Computed values

HSE predicts that a (11-20)-oriented hexagonal disodium peroxide surface (space group P6₃/mmc, #194) (7.4 Å thick layer) has an electron affinity of 0.9 eV.

r2SCAN+SOC gives a (100)-oriented monoclinic TaNbWMo₃ surface (space group P2₁/m, #11) (13.5 Å thick layer) a work function of 4.6 eV.

HSE gives rhombohedral RbNbCl₆ (space group R-3, #148) a computed band gap of 3.5 eV.

GGA-PBEsol predicts that a (010)-oriented monoclinic IrIn surface (space group C2/m, #12) (4.4 Å thick layer) has a work function of 4.6 eV.

GGA-PBEsol predicts that Cu substituting for Mn in RbMnI3 (space group P63/mmc) (1 in 6) has a net spin moment of the cell of 4 μB and a largest spin moment on one atom of 4.249 μB.

GGA-PBEsol predicts that monoclinic Ba₂Zr₃O₈ (space group C2/m, #12) (remark: doubtful) has a hole mass (harmonic mean over directions) of 2.612 m_e.

r2SCAN+SOC gives Ti-site vanadium (site 1 of 2) in monoclinic Ti₃C₂O (space group C2/m, #12) (site fraction 1/18) a density of states within about 0.4 eV of the Fermi level of 0.339 states/eV per atom.

r²SCAN gives a neutral Bi-on-Te antisite (site 2 of 2) in Sc8Bi3AsTe4 (space group R-3m) (32-atom cell) a mean outward shift of the defect site's first shell of neighbours of -0.007 Å and a largest shift of a host atom of 0.024 Å.

HSE gives Sn-site Ga in tetragonal RbSn₂Cl₅ (space group I4/mcm, #140) (12.5% Ga-doped) a computed gap between filled and empty levels of 1.854 eV, a net spin moment of the cell of 1 μB and a largest spin moment on one atom of 0.414 μB.

LDA predicts that Cl-site F in a sheet of OsO₂Cl₂ (site fraction 1/8) (remark: doubtful) has a work function of 6.9 eV.

HSE predicts that a neutral vacancy on the Pt sublattice in tetragonal Ba₃PtO₄ (space group I4/mmm, #139) (32-atom supercell) has a computed widest gap near the Fermi level of 2.179 eV, a computed gap between filled and empty levels of 0.614 eV, a net spin moment of the cell of 2 μB and a largest spin moment on one atom of 0.534 μB.

r²SCAN predicts that monoclinic Ca₄Zn₄As₃PH₄ (space group Cm, #8) (remark: doubtful) has a mean electron mass of 0.41 m_e.